Zr$_3$Ta$_5$N$_8$ (Amm2) by MACE-MPA-0 (machine-learned potential) => lowest zone-centre optic mode frequency (negative when imaginary) 91.96 1/cm
WSn4C5 (P3m1) by rMS-RPBEl => cell volume per atom 15.6 Å³ per atom